Co12IrPd3 (space group P-6m2) by r²SCAN -> density of states within about 0.4 eV of the Fermi energy 0.767 states/eV per atom, degree of spin polarisation around EF -61.58 %, maximum local spin moment 2.031 Bohr magnetons
InTiZrC (space group P-6m2) by LAK -> density of states within about 0.4 eV of the Fermi energy 0.299 states/eV per atom